DFT results

When Co2FeAl(100) on top of SmSF(001) is calculated with r²SCAN+rVV10 (remark: this method failed a lab check: work of separation), the ideal work of separation (W_sep) is 2.53 J/m^2.
We ran r²SCAN+rVV10 with HSE06 band edges on GeF2(101) on top of hexagonal GaN(10-10) and found that its valence-band offset (GeF2 minus GaN) is -0.625 eV and its conduction-band offset (GeF2 minus GaN) is 1.32 eV.
When the junction between NaTa0.25Nb0.75O3 and SrTi0.75Ge0.25O3, pseudomorphic on NaTa0.25Nb0.75O3(001) is calculated with a dielectric-dependent hybrid + SOC, the valence-band offset (NaTa0.25Nb0.75O3 minus SrTi0.75Ge0.25O3) is -0.397 eV, the calculated E_g(NaTa0.25Nb0.75O3) is 3.69 eV and the calculated E_g(SrTi0.75Ge0.25O3) is 3.63 eV.
We ran r²SCAN+rVV10 with HSE06 band edges on CoF2(101) on top of TiO2(101) [P4_2/mnm] and found that its valence-band offset (CoF2 minus TiO2) is 0.287 eV and its conduction-band offset (CoF2 minus TiO2) is 1.88 eV.